DFT results

According to r2SCAN+rVV10//rev-vdW-DF2, Rh(CH2CHCH2)3 adsorbed on CH2CHCH2-precovered Rh(111) with 3.2 CH2CHCH2 per nm² (periodic surface cell of 1.57 square nanometres) (remark: the same calculation in rev-vdW-DF2 missed its lab check on clean surfaces; it may split as it lands; the slab's lower magnetic state isn't used; it binds differently on the clean surface) has a ΔE_ads relative to the clean surface (positive = weaker adsorption) of 1.10 eV.

At the RPBE//rev-vdW-DF2 level, Ru(chd) adsorbed on Ru(0001) precovered with 7.5 CO per nm² (1.59 nm² cell, chd: 1,3-cyclohexadiene) (remark: the same calculation in rev-vdW-DF2 missed its lab check on clean surfaces; the clean surface's cell may differ in width) shows a ΔE_ads relative to the clean surface (positive = weaker adsorption) of 1.10 eV.